DFT results

formula; symmetry; system; method; remark; result
AgInW2O8 (silver indium tungsten oxide); P2/c; H at an interstitial site (H_{i}), in the growth that favours it most; r2SCAN with HSE06 band edges; -; formation energy with the Fermi level at midgap 0.83 eV
BiInO3 (bismuth indate); Pna21; H at an interstitial site (H_{i}), in the growth that favours it most; r2SCAN with HSE06 band edges; -; formation energy with the Fermi level at midgap 0.77 eV
PdY; Cmcm; (001) surface plane, PdY-terminated, with PdY beneath; r2SCAN; -; WF 3.39 eV
Na2S2O7 (sodium pyrosulphate); P-1; (100) surface plane, terminated by a half layer of O, with a half layer of O and O beneath, from the bulk band edges; HSE06; -; valence band maximum below the vacuum level 9.64 eV
bixbyite scandium sesquioxide; -; O vacancy adjacent to an Al-for-Sc substitution (V_{O}–Al_{Sc}); HSE06; -; "M_tot (q = +2) 0 μ_B; M_tot (q = +1) 1 μ_B; M_tot (q = 0) 0 μ_B; M_tot (q = -1) 1 μ_B"
La3NiPd; C2/m; (001) surface plane, La-terminated, with La and Pd beneath; r2SCAN; -; WF 2.86 eV
Ca4MgN6Si2; Fddd; Mg vacancy (V_{Mg}), in the growth that favours it most; r2SCAN with HSE06 band edges; -; formation energy with the Fermi level at midgap 2.05 eV
Ba4In2S5Te2; P4/mbm; -; r2SCAN+rVV10; -; mean atomic volume 29.8 Å3/atom
Ca4MgSe5; R-3m; (10-17) surface plane, terminated by a half layer of Mg, with Se beneath, from the bulk band edges; HSE06; -; electron affinity (EA) 2.22 eV
CoSeO4·5H2O; P-1; (011) surface, ending in O (out of OH2) over 2 H (out of OH2) and H; r2SCAN+U+rVV10; -; "energy of occupied surface states above the valence band maximum 0.11 eV; direction-averaged surface stress (tensile positive) 0.5 N/m"
rutile chromium(IV) oxide; -; (301) surface plane, O-terminated, with Cr beneath; r2SCAN; -; displacement of surface oxygen atoms away from the middle of the slab 0.91 Å
gamma titanium monoaluminide; -; Mg as a dilute alloying solute; r2SCAN; "it replaces Ti; with a chemical potential of -0.37 eV for the replaced atom"; ΔH_sol (elemental solute reference) 0.53 eV